First-principles data

near-interface Si dangling bond backed by three Si, SiO2 on Si(001), model 3, 0.8 Å into the Si from interface 2, total charge 0, reaction: Si• + H2 → Si-H + H | HISS (remark: one path at one site in one model; the same calculation in HSE06 missed its lab check) | energy barrier from the initial state to the transition state: 1.05 eV